First-principles data

formula, system, theory, remark, result
"CH3OH(a) → CH3(a) + OH(a), Al3Sc(111), Al/Sc termination", -, RPBE//rev-vdW-DF2, not checked against measurements, ΔE_rxn (species adsorbed separately) -1.18 eV
bare Mo(110), "reaction Mo(PhEt)2 → C16H19Mo* + H* (by C-H scission; Mo(PhEt)2 = bis(ethylbenzene)molybdenum) at a full inhibitor layer of ethanol (bound by EtOH → C2H5O* + ½ H2; 5.9 per nm²), 1.54 nm² cell", optB88-vdW//r2SCAN+rVV10, not checked against measurements, "final-state energy with products adsorbed, relative to reactants at infinite separation -0.33 eV"
CH3CH(ads) → CH3C(ads) + H(ads) on CoAl(110) with mixed Al/Co termination, -, rev-vdW-DF2, not checked against measurements, ΔE_rxn (species adsorbed separately) -0.79 eV
bare TiN(100), "reaction WF6 → WF5* + F* at a full inhibitor layer of acetylacetone (enol) (bound by Hacac → C5H7O2* + ½ H2; 3.4 per nm²), less one molecule per cell,, 1.78 nm² cell", r2SCAN+rVV10, not checked against measurements, "final-state energy with products adsorbed, relative to reactants at infinite separation -3.78 eV"
"W (110), bare", "reaction [C5H7O2]* + AlMe2(OiPr) → Me* + [C5H7O2]AlMe(OiPr)* (AlMe2(OiPr) = isopropoxodimethylaluminium) at a full inhibitor layer of acetylacetone (enol) (bound by Hacac → C5H7O2* + ½ H2; 2.7 per nm²), cell footprint 1.48 nm²", optB88-vdW//r2SCAN+rVV10, not checked against measurements, "final-state energy with products adsorbed, relative to reactants at infinite separation -0.41 eV"
F-terminated m-HfO2(-111) (18.3 F nm⁻²), "ligand transfer F* + AlCl(CH3)2 → Cl* + AlF(CH3)2, which hands Cl to a top Hf atom (originally bonded to 5 F and 3 O; already with 1 Cl in place of as many F), simulation cell with a 1.31 nm² cross-section parallel to the surface", RPBE//r2SCAN+rVV10, "not checked against measurements; the ligand ends on another atom; the starting surface has a lower form; the surface is metastable, as it has a lower form", "E_rxn, isolated reactants to isolated products 0.24 eV; reaction energy of the product desorption step -0.53 eV"
clean MgO(100) surface, "etch step *MgBr + HBr(g) → *MgBr-Br + H (on 1 O) (HBr splitting its H-Br bond; once the site has reacted with 1 HBr), computational cell spanning 1.41 nm² in the surface plane", HSE06-D3(BJ)//r2SCAN+rVV10, not checked against measurements; other bonds change too; the product isn't quite the equation's, energy of the product state with respect to the non-interacting reactants -1.38 eV
"I atom transfer from adsorbed MoOI2 to the Si-terminated Mo3Si(110) surface, leaving MoOI*", -, RPBE//rev-vdW-DF2, this method puts whole depositions too far uphill, ΔE_rxn (species adsorbed separately) 0.11 eV
"Cu (111), bare", "reaction Ru(tmm)(CO)3 → Ru(tmm)(CO)2* + CO* (Ru(tmm)(CO)3 = tricarbonyl(trimethylenemethane)ruthenium) at a full inhibitor layer of trichloro(propyl)silane (bound by Si(nPr)Cl3 → SiC3H7Cl2* + Cl*; 2.0 per nm²), less one molecule per cell,, cell footprint 1.48 nm²", optB88-vdW//r2SCAN+rVV10, "not checked against measurements; the inhibitors move aside, over an unknown barrier", "final-state energy with products adsorbed, relative to reactants at infinite separation -1.03 eV"
phosphosilicate glass with one P to eight Si (modelled as Si32P4O74), "reaction P-O + H2O → P-OH + H-O of one molecule with one P-O bond, at one 1.54 Å bond picked as typical, with the attacked P bonded to 4 O, and the leaving O to 1 P and 1 Si at an angle of 157° to the bond", r2SCAN+rVV10, this method missed its lab check on reaction energies; the glass is a bond-switching model, "energy change on reaction, starting from the free gas and the gas-free glass (negative when favoured) 0.51 eV"
reaction Al(EtCp)I2* → Al(EtCp)I* + I* on Al/Ir-terminated IrAl(110), -, rev-vdW-DF2, this method puts whole depositions too far uphill, ΔE_rxn (species adsorbed separately) -0.43 eV
a-SiO2 (4.1 OH/nm²), "reaction BuSH → SBu* + H* (by S-H scission, opening one of the surface's Si-O bonds; BuSH = butanethiol), cell footprint 1.45 nm²", r2SCAN+rVV10, not checked against measurements; one patch of a glass that a learned potential made; the slab has a lower form, "final-state energy with products adsorbed, relative to reactants at infinite separation -0.28 eV"
hydrogen transfer from adsorbed CHCHCHCHC to the Si-terminated (10-11) surface of hexagonal MoSi2 to form adsorbed CCHCHCHC, -, optB88-vdW//rev-vdW-DF2, not checked against measurements, ΔE_rxn (species adsorbed separately) 0.24 eV
"Cu2O(100) surface bearing 5.6 bridging OH groups per nm², representing the native oxide of copper", "reaction BuSH → SBu* + H* (by S-H scission; BuSH = butanethiol), cell footprint 1.43 nm²", r2SCAN+rVV10, not checked against measurements, "ΔEr for forming the adsorbed products from the non-interacting reactants, with the surface annealed -1.74 eV"
(0001) surface of titanium carrying 3.4 Cl per nm² on the terrace, "etch step *TiCl + *Cl → TiCl2(g) (the Ti is an adatom, and takes Cl from the terrace), simulation cell with a 1.19 nm² cross-section parallel to the surface", rev-vdW-DF2//r2SCAN+rVV10, not checked against measurements; its electronic state is in doubt; r2SCAN+rVV10's magnetism here may be an artefact; the open-shell product is less sure, ΔE to the separated products 5.01 eV; reaction energy of the product desorption step 4.92 eV; desorption energy of the gaseous product from its lowest adsorbed form found 5.14 eV
the reaction CH3C(O)2CHC(C)O* → CH3C(CH)(O)O* + CCO* on Ru(10-11), -, r2SCAN+rVV10//rev-vdW-DF2, not checked against measurements, ΔE_rxn (species adsorbed separately) -0.06 eV
"hydrogen-passivated (2×1) reconstruction of the silicon (001) surface, outside the reaction site", "reaction SiH2Cl* + H* → SiH2* + HCl(g) (elimination from an adsorbed fragment; the group's Cl leaves with the other site's H, and its Si atom bonds to that site) at neighbouring atoms of two dimers in one row (Si-SiH2Cl and Si-H), cell cross-section 2.36 nm² parallel to the surface", rev-vdW-DF2//r2SCAN+rVV10, not checked against measurements, "E_rxn to fully separated products 1.91 eV; ΔEr to the adsorbed product state, prior to desorption 1.71 eV; E_des (product) 0.19 eV"
"H-precovered 4H-SiC(000-1) surface with bilayer steps, bare only where the reaction needs open sites", "reaction BH3(g) → BH2* + H* (dissociative adsorption) at two neighbouring atoms of a step's edge (bare Si and bare Si), cell cross-section 2.62 nm² parallel to the surface", rev-vdW-DF2//r2SCAN+rVV10, not checked against measurements; a structure isn't fully relaxed; its electronic state is in doubt, "overall reaction energy, from the separated reactants to the product -2.62 eV"
CHNH* → CH* + NH* on Ni(111), -, rev-vdW-DF2, not checked against measurements, ΔE_rxn (species adsorbed separately) -0.47 eV
ring scission on Rh(111) (*cyclo[SiSiSi] → *SiSiSi), -, rev-vdW-DF2, not checked against measurements; an adsorbate's atoms are at most weakly bonded to each other, ΔE_rxn (species adsorbed separately) 0.06 eV
AlH(CH3)2* + RuCl2(CO)3* → AlH(CH3)2Cl* + RuCl(CO)3* step on the (100) surface of RuAl with Al termination, -, optB88-vdW//rev-vdW-DF2, this method puts whole depositions too far uphill, ΔE_rxn (species adsorbed separately) -0.64 eV
"cleavage of hydrogen from surface-bound SiH3N(CH3)2, with SiH2N(CH3)2 and H both staying adsorbed, on C54-TiSi2(111) terminated by silicon", -, rev-vdW-DF2, not checked against measurements, ΔE_rxn (species adsorbed separately) -0.50 eV
(0001) surface of rhenium carrying 1.0 Cl per nm² on the terrace, "etch step *Re + *Cl → ReCl(g) (the Re is an adatom, and takes Cl from the terrace), simulation cell with a 1.05 nm² cross-section parallel to the surface", r2SCAN+rVV10, not checked against measurements; the open-shell product is less sure, ΔE to the separated products 6.63 eV; reaction energy of the product desorption step 6.84 eV
"Cl atom transfer from adsorbed AlH(CH3)2Cl to the Al-terminated Al3Ta(110) surface, leaving AlH(CH3)2*", -, RPBE//rev-vdW-DF2, this method puts whole depositions too far uphill, ΔE_rxn (species adsorbed separately) 0.00 eV